DFT results

Within DFT (r2SCAN), MnSi2 in P4/mmm, tetragonal is found to have a calculated band gap of 0.00 eV.